gas-phase dissociative ionization e⁻ + SiMe(NEt2) → Si(NEt2) + CH3⁺ + 2 e⁻
functional: CCSD(T)//ωB97X-D3(BJ)
remark: not checked against measurements
reaction threshold energy from thermochemistry at 0 K: 12.88 eV

dissociative electron attachment to gas-phase PFBr2 yielding Br⁻ and PFBr
functional: PBE0-D3(BJ)//ωB97X-D3(BJ)
remark: not checked against measurements
reaction threshold energy from thermochemistry at 0 K: -0.49 eV

the gas-phase dissociative ionization e⁻ + TiF3(NH2) → TiF2(NH2)⁺ + F + 2 e⁻
functional: r2SCAN-D4//ωB97X-D3(BJ)
remark: not checked against measurements
reaction threshold energy from thermochemistry at 0 K: 13.90 eV

EI fragmentation SiF(NCO) + e⁻ → [NCO]⁺ + SiF + 2e⁻ (gas phase)
functional: PBE0-D3(BJ)//ωB97X-D3(BJ)
remark: not checked against measurements
reaction threshold energy from thermochemistry at 0 K: 16.59 eV

gas-phase electron-impact dissociative ionization e + ZrOI → ZrI⁺ + O + 2e
functional: CCSD(T)//ωB97X-D3(BJ)
remark: not checked against measurements; some of this molecule's thresholds have a large triples correction
reaction threshold energy from thermochemistry at 0 K: 14.45 eV

gas-phase dissociative electron attachment e⁻ + As(OMe)2 → As(OMe)⁻ + OCH3
functional: PBE0-D3(BJ)//ωB97X-D3(BJ)
remark: not checked against measurements
reaction threshold energy from thermochemistry at 0 K: 2.04 eV

gas-phase dissociative ionization e⁻ + Ru(allyl)(CO) → Ru(allyl)⁺ + CO + 2 e⁻
functional: r2SCAN-D4//ωB97X-D3(BJ)
remark: not checked against measurements
reaction threshold energy from thermochemistry at 0 K: 9.07 eV

the gas-phase dissociative electron attachment e⁻ + CHI → CH⁻ + I
functional: B2GP-PLYP-D3(BJ)//ωB97X-D3(BJ)
remark: not checked against measurements; a ground state's spin is unsure
reaction threshold energy from thermochemistry at 0 K: 1.42 eV

gas-phase dissociative electron attachment e⁻ + ZnMe(Me-amd) → ZnMe⁻ + Me-amd, Me-amd: N,N'-dimethylacetamidinato
functional: r2SCAN-D4//ωB97X-D3(BJ)
remark: not checked against measurements
reaction threshold energy from thermochemistry at 0 K: 2.73 eV

dissociative electron attachment to gas-phase OsO2Cl2 yielding Cl⁻ and OsO2Cl
functional: CCSD(T)//ωB97X-D3(BJ)
remark: not checked against measurements; some of this molecule's thresholds have a large triples correction
reaction threshold energy from thermochemistry at 0 K: -1.06 eV

gas-phase electron-impact dissociative ionization e + HOF → OH⁺ + F + 2e
functional: CCSD(T)//ωB97X-D3(BJ)
remark: not checked against measurements
reaction threshold energy from thermochemistry at 0 K: 14.92 eV

the gas-phase dissociative ionization e⁻ + SeF2 → SeF⁺ + F + 2 e⁻
functional: r2SCAN-D4//ωB97X-D3(BJ)
remark: not checked against measurements
reaction threshold energy from thermochemistry at 0 K: 13.31 eV

dissociative electron attachment to gas-phase ScH2(NH2) yielding H⁻ and ScH(NH2)
functional: CCSD(T)//ωB97X-D3(BJ)
remark: not checked against measurements
reaction threshold energy from thermochemistry at 0 K: 2.48 eV

electron-induced dipolar dissociation of gaseous MoO2Cl into Cl⁻ and MoO2⁺
functional: r2SCAN-D4//ωB97X-D3(BJ)
remark: not checked against measurements
reaction threshold energy from thermochemistry at 0 K: 9.71 eV

gas-phase dissociative electron attachment e⁻ + Ti(CH2SiMe3)Cl3 → TiCl3 + CH2SiMe3⁻
functional: ωB97M-V//ωB97X-D3(BJ)
remark: not checked against measurements
reaction threshold energy from thermochemistry at 0 K: 1.40 eV

gas-phase electron-impact dissociative ionization e + RhOBr2 → RhOBr⁺ + Br + 2e
functional: CCSD(T)//ωB97X-D3(BJ)
remark: not checked against measurements; some of this molecule's thresholds have a large triples correction; a ground state's spin is unsure
reaction threshold energy from thermochemistry at 0 K: 12.22 eV

gas-phase electron-impact dissociative ionization e + MoO2Cl(NH2) → MoOCl(NH2)⁺ + O + 2e
functional: CCSD(T)//ωB97X-D3(BJ)
remark: not checked against measurements; some of this molecule's thresholds have a large triples correction
reaction threshold energy from thermochemistry at 0 K: 14.54 eV

gas-phase dissociative electron attachment e⁻ + EtSH → C2H5⁻ + SH, parent molecule: ethanethiol
functional: PBE0-D3(BJ)//ωB97X-D3(BJ)
remark: not checked against measurements
reaction threshold energy from thermochemistry at 0 K: 3.45 eV

gas-phase ion-pair formation e⁻ + BMe2(NH2) → BMe2⁺ + NH2⁻ + e⁻
functional: CCSD(T)//ωB97X-D3(BJ)
remark: not checked against measurements
reaction threshold energy from thermochemistry at 0 K: 11.15 eV

the gas-phase dissociative ionization e⁻ + SiMe2(NMe2)2 → SiMe(NMe2)2⁺ + CH3 + 2 e⁻
functional: CCSD(T)//ωB97X-D3(BJ)
remark: not checked against measurements
reaction threshold energy from thermochemistry at 0 K: 9.00 eV

gas-phase reaction e + IrH(CO)3 → Ir(CO)3 + H⁺ + 2e
functional: r2SCAN-D4//ωB97X-D3(BJ)
remark: not checked against measurements
reaction threshold energy from thermochemistry at 0 K: 16.85 eV

gas-phase dissociative ionization e⁻ + Si(NMe2)3(OMe) → Si(NMe2)2(OMe) + NMe2⁺ + 2 e⁻
functional: r2SCAN-D4//ωB97X-D3(BJ)
remark: not checked against measurements; a ground state's spin is unsure; the ion is taken intact, though it has a lower isomer
reaction threshold energy from thermochemistry at 0 K: 12.49 eV

the gas-phase ion-pair formation e⁻ + LaO(OH) → LaO⁺ + OH⁻ + e⁻
functional: ωB97M-V//ωB97X-D3(BJ)
remark: not checked against measurements
reaction threshold energy from thermochemistry at 0 K: 8.20 eV

gas-phase dissociative electron attachment e⁻ + InMe(OH)2 → In(OH)2 + CH3⁻
functional: CCSD(T)//ωB97X-D3(BJ)
remark: not checked against measurements
reaction threshold energy from thermochemistry at 0 K: 2.64 eV